Simulation summary

gas-phase dissociative ionization e⁻ + SnH2(py) → SnH(py)⁺ + H + 2 e⁻, py: pyridine / B2GP-PLYP-D3(BJ)//ωB97X-D3(BJ) (remark: not checked against measurements) / thermodynamic threshold energy at 0 K: 8.22 eV
gas-phase dissociative electron attachment e⁻ + In(OEt)3 → In(OEt)2 + OEt⁻ / ωB97M-V//ωB97X-D3(BJ) (remark: not checked against measurements) / thermodynamic threshold energy at 0 K: 1.37 eV
gas-phase DEA reaction NbF3Cl2 + e⁻ → NbF2Cl2⁻ + F / PBE0-D3(BJ)//ωB97X-D3(BJ) (remark: not checked against measurements; a ground state's spin is unsure) / thermodynamic threshold energy at 0 K: 2.86 eV
Br⁺ fragment ion production via e⁻ + AsH2Br → AsH2 + Br⁺ + 2e⁻ in the gas phase / ωB97M-V//ωB97X-D3(BJ) (remark: not checked against measurements) / thermodynamic threshold energy at 0 K: 14.23 eV
gas-phase dissociative electron attachment e⁻ + Co(allyl)(CO)2 → Co(CO)2⁻ + allyl / B2GP-PLYP-D3(BJ)//ωB97X-D3(BJ) (remark: not checked against measurements; the double hybrid and the other functionals disagree; a ground state's spin is unsure) / thermodynamic threshold energy at 0 K: 3.36 eV
gas-phase dissociative electron attachment e⁻ + GaBr3(OMe2) → GaBr3⁻ + Me2O / ωB97M-V//ωB97X-D3(BJ) (remark: not checked against measurements) / thermodynamic threshold energy at 0 K: -1.05 eV
gas-phase ion-pair formation e⁻ + SiMe3(OEt) → SiMe2(OEt)⁺ + CH3⁻ + e⁻ / CCSD(T)//ωB97X-D3(BJ) (remark: not checked against measurements) / thermodynamic threshold energy at 0 K: 9.85 eV
the gas-phase dissociative electron attachment e⁻ + SnH3(NiPr2) → SnH2(NiPr2) + H⁻ / B2GP-PLYP-D3(BJ)//ωB97X-D3(BJ) (remark: not checked against measurements) / thermodynamic threshold energy at 0 K: 2.38 eV
electron-impact ion-pair formation from gas-phase PtOCl2 giving PtOCl⁺ and Cl⁻ / ωB97M-V//ωB97X-D3(BJ) (remark: not checked against measurements; a ground state's spin is unsure) / thermodynamic threshold energy at 0 K: 9.02 eV
the gas-phase dissociative electron attachment e⁻ + SnMe(OMe)2 → Sn(OMe)2 + CH3⁻ / B2GP-PLYP-D3(BJ)//ωB97X-D3(BJ) (remark: not checked against measurements) / thermodynamic threshold energy at 0 K: 0.70 eV
gas-phase dissociative ionization e⁻ + GaCl2(OtBu) → GaCl2 + OtBu⁺ (rearranged) + 2 e⁻ / ωB97M-V//ωB97X-D3(BJ) (remark: not checked against measurements) / thermodynamic threshold energy at 0 K: 9.54 eV
reaction HfCl(NH2)(g) + e⁻ → HfCl⁺(g) + NH2(g) + 2e⁻ / r2SCAN-D4//ωB97X-D3(BJ) (remark: not checked against measurements; the spin-orbit correction may lower a closed shell slightly too much) / thermodynamic threshold energy at 0 K: 11.37 eV
the gas-phase dissociative ionization e⁻ + ZrHF → ZrH⁺ + F + 2 e⁻ / PBE0-D3(BJ)//ωB97X-D3(BJ) (remark: not checked against measurements) / thermodynamic threshold energy at 0 K: 13.25 eV
gas-phase ion-pair formation e⁻ + MoO2(NMe2)2 → MoO(NMe2)2⁺ + O⁻ + e⁻ / B2GP-PLYP-D3(BJ)//ωB97X-D3(BJ) (remark: not checked against measurements) / thermodynamic threshold energy at 0 K: 11.65 eV
gas-phase dissociative ionization e⁻ + AgCl(PMe3) → AgCl⁺ + PMe3 + 2 e⁻ / r2SCAN-D4//ωB97X-D3(BJ) (remark: not checked against measurements) / thermodynamic threshold energy at 0 K: 12.03 eV
gas-phase dissociative ionization e⁻ + GeCp2 → GeCp + Cp⁺ + 2 e⁻ / r2SCAN-D4//ωB97X-D3(BJ) (remark: not checked against measurements) / thermodynamic threshold energy at 0 K: 10.83 eV